First-principles data

PBEsol on HSE06 geometries gives a C dopant on an O site next to a vacancy on the O sublattice in alpha-Al2O3 (charge -1, spin 1/2, about C1 symmetry, nucleus: Al with 5 O at 1.85 to 1.99 Å, 3.27 Å from the atom with the most spin) (remark: the isotropic part lacks core polarization) a ²⁷Al Fermi contact coupling A_iso of 213 MHz and a ²⁷Al anisotropic hyperfine constant b (A∥ = a + 2b) of 11.4 MHz. HSE06 ΔSCF on r2SCAN+rVV10 geometries predicts that an N atom (in C4H12N2Ti; bonded to 2 C and Ti) of the adsorbed product of the step O-H* + O-Ti(NMe2)3* → (O)2Ti(NMe2)2* + HNMe2 (earlier: Ti(NMe2)4 binds at O-H and loses NMe2 as HNMe2) on hydroxylated anatase TiO2(001) surface (4.7 terminal OH/nm²) (areal coverage of 0.78 per square nanometer) (remark: its lab check passed, but had no case like this; the real surface's full reconstruction is left out; the product may have lower forms) has a N 1s binding energy (referenced to the vacuum level of the adsorbate-free surface, calibrated to one measured line) of 403.26 eV. LDA on r2SCAN+rVV10 geometries gives a free-standing (101) film of 6 cation layers cut from tetragonal (P42/nmc) HfO2 (indexed on a 3.6 × 3.6 × 5.2 Å cell, bare, doped with 1 Be for Hf and 1 O vacancy per 45 Å² cell, dopants in the outermost cation layer) (remark: not checked against measurements; the doped film is only metastable) a solution energy (taking up wurtzite BeO and giving off monoclinic HfO2) of 1.088 eV per Be and a change in vacuum-level discontinuity on dopant incorporation (surface near the dopants minus remote surface) of 0.04 eV. PBE0-D3(BJ) predicts that the gas-phase reaction Y(iPrCp)3 → Y(iPrCp)2 + iPrCp has a shortest Y-C distance to the leaving group in the reactant geometry of 2.645 Å, a longest Y–C distance to the leaving group in the reactant of 2.720 Å, a total WMBO to the leaving ligand of 0.98, a q_Bader(LG), reactant (LG = leaving group) of -0.65 e and a ΔE_elec for dissociation into unrelaxed fragments of 437 kJ mol⁻¹. PBEsol on r2SCAN+rVV10 geometries gives an unsupported 8-cation-layer (011) slab cleaved from ferroelectric o-HfO2 (Pca21) (P ∥ c, 2 H2O(ads) per face, 37 Å² cell) (remark: the same calculation in r2SCAN+rVV10 missed its lab check; includes the effect of the field from its faces' net charge; rough, as the bare film leaves this phase) a reaction energy per H2O taken up by the bare film (negative if exothermic) of -1.197 eV. HSE06 (relaxed in HSE06) gives one added water molecule (whole or as two hydroxyls) in amorphous Ga-Zn oxide (Ga:Zn = 2:1) (at a site beside a void where it rests at charge 0 as two hydroxyls, with O bonded to Ga at 1.88 Å, Ga at 1.95 Å, and O bonded to Ga at 1.83 Å) (remark: a learned potential made the glass; not checked against measurements, and a related check on crystals missed; one site in one model; includes a lasting rearrangement of the glass) an energy of two hydroxyls relative to the intact molecule of -0.42 eV. LAK on r2SCAN geometries predicts that an O atom (bonded to 2 In and 1 Ga; 3.48 Å from the defect) at an O vacancy (charge 0; the missing O was bonded to 2 In and 1 Zn; nearest metals In at 1.3 Å, In at 2.2 Å, Zn at 2.8 Å, Ga at 3.2 Å and In at 3.5 Å) in amorphous In-Ga-Zn oxide (In:Ga:Zn = 3:1:1) (remark: such values missed their lab check; a learned potential made the glass; includes a lasting rearrangement of the glass) has a nuclear quadrupole coupling constant C_Q of ¹⁷O of 4.21 MHz. HSE06-D3(BJ)//r2SCAN+rVV10 gives the reaction PH3 → PH2* + H* on unpassivated, adsorbate-free p(2x2) Si(100) with asymmetric surface dimers (1.18 nm² surface unit cell) (remark: r2SCAN+rVV10 missed its lab check on barriers; a lower path may exist) an activation barrier from the adsorbed state of 0.52 eV and a TS energy relative to separated reactants of -0.90 eV. HSE06 gives Heusler Cu2ZrAl (Fm-3m) (remark: not checked against measurements) a ballistic-limit conductance per cross-sectional area, current crossing the (001) plane of 0.559 ×10¹⁵ S/m², a ballistic-limit conductance per cross-sectional area, current crossing the (110) plane of 0.599 ×10¹⁵ S/m², a ballistic-limit conductance per cross-sectional area, current crossing the (111) plane of 0.634 ×10¹⁵ S/m² and a direction-averaged specific Sharvin conductance of 0.602 ×10¹⁵ S/m². r2SCAN predicts that W on Hf's site in HfZrO4 (Pc) (net spin 2 μB at charge 0 and 3 μB at charge -1) (remark: from an extrapolated curve; such barriers missed their lab check, and real ones can be far lower) has a classical thermal barrier for electron capture from the 1D configuration-coordinate model, starting charge state 0 of 0.11 eV and a nonradiative electron capture barrier in the Marcus approximation, charge state 0 before capture of 0.11 eV. r2SCAN + Landauer transport gives S substituting for Al at the Σ5 (210)[001] symmetric tilt grain boundary in L12 Al3Sc (2.68 solute atoms per nm²) (remark: this method missed its lab check on pure metals' clean boundaries; the solute changed the boundary's structure; may not be converged) a solute-induced increase in specific grain boundary resistance of 0.52 fΩ m², a specific resistance (resistance × area) of 2.06 fΩ m², a mean electron reflection probability of 54.3 % and a Landauer conductance per unit area of 0.2635 ×10¹⁵ S/m². B2GP-PLYP-D3(BJ)//ωB97X-D3(BJ) predicts that gaseous Zr(NH2)3⁻ (singlet, anion of: triamidozirconium) has a triplet energy relative to the singlet (without ZPE) of 0.70 eV.